{"formula": "LaCoNiAs2", "sg": "I-4m2", "xc": "r2SCAN meta-GGA", "magnetic moment [μB per atom]": 0.3}
{"formula": "Sr4SbAsBr2", "sg": "I-4m2", "xc": "GGA-PBEsol", "bulk elastic modulus [GPa]": 29}
{"formula": "Ta2V3Mo", "sg": "R-3m", "case": "neutral Mo-on-V antisite, 24-atom cell, from the pure elements", "xc": "r2SCAN+D3(BJ)", "defect formation energy [eV]": 0.1}
{"formula": "InGaTe", "case": "thin film exposing the (11-20) face, about 8 Å thick", "xc": "DFT-LDA", "density of states N(E) averaged over approximately EF ± 0.2 eV [states/eV per atom]": 0.295}
{"formula": "MoCrAs2P2", "sg": "Cm", "xc": "GGA-PBEsol", "volume per atom [Å^3/atom]": 14}
{"formula": "Sc2Ti2Ir3", "sg": "C2/m", "xc": "DFT-LDA", "density of states N(E) averaged over approximately EF ± 0.4 eV [states/eV per atom]": 0.502}
{"formula": "Fe3Co3Ni(110) slab", "sg": "I4mm", "case": "8.7 Å film", "xc": "r2SCAN+rVV10", "density of states N(E) averaged over approximately EF ± 0.2 eV [states/eV per atom]": 0.739, "spin polarisation in the vicinity of the Fermi level [%]": -66.08, "largest on-site spin moment [Bohr magnetons]": 3.207}
{"formula": "Ba2MgBi2(110) slab", "sg": "Cmc2_1", "case": "9.6 Å film", "xc": "HSEsol", "ionization potential (IP) [eV]": 3.1}
{"formula": "Al3BP3As", "sg": "Pmm2", "case": "Sb substituting for As, 1 in 4", "xc": "DFT-LDA", "remark": "doubtful: it includes the strain energy of another functional's geometry", "energy of substitution [eV]": 1.3}
{"formula": "CuAu-ordered CuInS2", "sg": "P-4m2", "case": "substitutional molybdenum impurity at the indium site, 1 in 8", "xc": "GGA-PBEsol", "net spin magnetization integrated over the cell [Bohr magnetons]": 1, "largest on-site spin moment [Bohr magnetons]": 0.603}
{"formula": "Mo3Cr(110) slab", "sg": "P4/mmm", "case": "4.3 Å film", "xc": "DFT-LDA", "remark": "doubtful", "density of states N(E) averaged over approximately EF ± 0.2 eV [states/eV per atom]": 1.178}
{"formula": "HfTa2MoC3(11-20) slab", "sg": "R3m", "case": "6.2 Å film", "xc": "GGA-PBEsol", "work function [eV]": 3.9}